Simulation summary

Compound & Symmetry & Theory & Absolute value of eQV_zz/h at the molybdenum nucleus [MHz] & Frequency of the uppermost Mo NQR line [MHz] & zz component of the B electric-field-gradient tensor in its principal axis system [×10²¹ V/m²] \\
\hline
MoTiB & Cmcm & DFT (r2SCAN) & 1.28 & 0.344 & 0.04 \\